| crystal | space group | system | method | remark | result |
|---|---|---|---|---|---|
| VCuGa2 | P4/mmm | - | DFT (PBEsol) | - | electronic DOS in a window of about ±0.4 eV centered on the Fermi energy 0.436 states/eV per atom |
| Ni3CuSn3 | Cm | (010) surface, 4.0 Å film | r2SCAN meta-GGA | - | work function Φ 4.65 eV |
| Co2Ag3Al2 | P-1 | - | MACE-MPA-0 (machine-learned potential) | - | volume per atom 14.7 Å³ per atom |
| RhCo2Ni | I4/mmm | - | vdW-DF2 | doubtful: it includes the strain energy of another functional's geometry | enthalpy of formation 0.08 eV per atom |